DFT results

amorphous InGaZnO4, O atom (bonded to 1 In, 1 Ga and 1 Zn; 3.33 Å from the defect) at an O vacancy holding one H (charge +1; as H on metal; the missing O was bonded to 1 In, 2 Ga and 1 Zn; nearest metals Ga at 1.9 Å, Zn at 2.1 Å, In at 2.3 Å, Ga at 2.5 Å and Ga at 2.9 Å); DFT-r2SCAN (remark: such values missed their lab check; a learned potential made the glass); quadrupole coupling C_Q of ¹⁷O 5.23 MHz; field-gradient asymmetry η 0.32